DFT results

When L12 Ir3Ta in Pm-3m is calculated with r²SCAN, the DOS within ~0.4 eV of EF is 0.352 states/eV per atom, the shear modulus (VRH average) is 227.7 GPa, the VRH-averaged elastic modulus E is 562.0 GPa, the elastic stiffness constant C11 is 583.1 GPa, the elastic stiffness constant C12 is 236.1 GPa and the elastic stiffness constant C44 is 273.2 GPa.
We ran HSEsol on a Ge3SSeTe(010) slab in Cm (7.9 Å thick film) and found that its computed smallest direct gap is 1.281 eV.
When Al4N3P in Pm is calculated with HSE, the computed widest gap in the density of states around EF is 1.449 eV and the computed electronic gap between occupied and empty levels is 1.449 eV.
We ran r²SCAN on Sr substituting for Bi (6-fold site) in pilsenite (Bi4Te3) in R-3m (1 in 16) and found that its lattice parameter a is 4.476 Å, its c-axis lattice parameter is 43.85 Å, its average nearest-neighbor distance at the 6-coordinate dopant site is 3.279 Å and its relative change in mean atomic volume is 0.802 %.
We ran HSE on a film, in (10-10) orientation, of Cu6La2Sr (~13 Å slab cut parallel to the {11-20} planes of the hexagonal parent structure) and found that its computed energy gap is 0.00 eV.
When Ba6Al3GaGe2Si2 in P1 is calculated with GGA-PBEsol, the DOS within ~0.4 eV of EF is 0.516 states/eV per atom and the mixing enthalpy with respect to C2/c Ba3Al2GeSi and C2/c Ba3Ga2GeSi is -0.446 meV atom⁻¹.
When a Cu2SiS3(110) slab in Cmc21 (5.4 Å thick film) is calculated with HISS, the ionization potential is 6.55 eV.
When Sc8C3O in R-3m is calculated with HISS, the DOS within ~0.4 eV of EF is 0.429 states/eV per atom.
We ran SevenNet-0 (machine-learned potential) on SmNi2B2C in I4/mmm and found that its volume is 11.2 Å^3/atom.
We ran GAM on Y5RuIr4 in P4/mmm (remark: doubtful: it includes the strain energy of another functional's geometry) and found that its heat of formation is -0.47 eV/atom.
We ran GGA-PBEsol on a neutral vacancy on the hydrogen sublattice (V_H) in PuH2 in Fm-3m (hydrogen-rich, 24 atoms/cell) (remark: not the ground state) and found that its ΔEf is 1.08 eV.
We ran r²SCAN on a SnNiAuIn(010) slab in C2/m (10.3 Å thick film) and found that its γ_surf is 1.02 J m⁻².
When a neutral aluminum antisite on the silicon site (Al_Si) in Al3PdLa3Si2 in P31m (supercell size: 27 atoms, reference: pure elements) is calculated with OFR2 (remark: doubtful: it includes the strain energy of another functional's geometry), the ΔEf is 0.57 eV.
We ran HSE on oxygen incorporated on the fluorine sublattice (O_F) (site 1 of 3) in CuSiF6 in P-1 (16.7% O doping) and found that its lattice parameter a is 4.870 Å, its b-axis lattice constant is 5.048 Å, its c-axis lattice parameter is 5.057 Å, its average nearest-neighbor distance at the 2-coordinate dopant site is 1.821 Å and its relative change in mean atomic volume is 0.699 %.
When a neutral aluminum antisite on the zinc site (Al_Zn) in AlCrZnS4 in Imma (28 atoms/cell) is calculated with r²SCAN, the mean radial displacement of the defect's first coordination shell (positive outward) is -0.052 Å and the largest displacement of a host atom is 0.061 Å.
We ran BLYP on AgNaN2O4 in Fdd2 and found that its computed energy gap is 2.01 eV.
When nitrogen incorporated on the oxygen sublattice (N_O) (site 4 of 4) in Ti2MgO4 in R3m (site fraction 1/16) is calculated with r²SCAN, the DOS within ~0.4 eV of EF is 0.426 states/eV per atom.
When an Au2Pd2V(110) slab in I4/mmm (7.8 Å thick film) is calculated with MS-B86bl (remark: doubtful: it includes the strain energy of another functional's geometry), the γ_surf is 1.51 J m⁻².
We ran r²SCAN on a ZnAu3Y4(110) slab in P4/mmm (10.1 Å thick film) and found that its DOS within ~0.2 eV of EF is 0.734 states/eV per atom.
We ran vdW-DF2 on an ultrathin sheet of Sc2CF2 in R-3m (2-layer slab) and found that its ionization potential is 5.31 eV.
When a neutral vacancy on the strontium sublattice (V_Sr) in Ga4ZnAu3Sr2 in P-4m2 (40 atoms/cell) is calculated with r2SCAN+rVV10+SOC, the DOS within ~0.4 eV of EF is 0.441 states/eV per atom.
We ran LDA+U on VMg5O6 in C2/m and found that its CBM effective mass is 0.35 m_0.
We ran BEEF-vdW on the (100) surface of Bi2O2Se in C2/c (8.3 Å film) (remark: doubtful: it includes the strain energy of another functional's geometry) and found that its γ_surf is 0.23 J m⁻².
When the (100) surface of BaMnFeAs2 in I-4m2 (7.9 Å film) is calculated with HSE03, the DOS within ~0.2 eV of EF is 0.277 states/eV per atom and the highest spin moment of any atom is 4.220 Bohr magnetons.
When Ru substituting for Ta (6-fold site) in TaN in P-62m (1 in 18) is calculated with GGA-PBEsol, the substitution energy is 4.32 eV.
When ZnRh2Ba in R3m is calculated with GGA-PBEsol, the DOS within ~0.4 eV of EF is 0.841 states/eV per atom.
When a Ti2HfN2(100) slab in Immm (9.3 Å thick film) is calculated with GGA-PBEsol, the WF is 3.33 eV.
We ran GGA-PBEsol on tin incorporated on the gallium sublattice (Sn_Ga) (site 2 of 3) in Ga8CuMg2 in Cmmm (site fraction 1/24) and found that its DOS within ~0.4 eV of EF is 0.361 states/eV per atom.
When a neutral native silicon interstitial (Si_i) in PtIrCaSi2 in P4/nmm (30 atoms/cell) is calculated with BLYP, the DOS within ~0.4 eV of EF is 0.321 states/eV per atom.
We ran r²SCAN on RhBaB in P4/nmm and found that its lattice parameter a is 3.915 Å and its c-axis lattice parameter is 9.819 Å.
We ran PET-OMAD-S (machine-learned potential) on Cd2Hg2Mg5ZnSe10 in Pm and found that its bulk modulus is 48 GPa.
When CuAg3Zn2Sn2S8 in P1 is calculated with GGA-PBEsol, the heat of formation is -0.38 eV/atom.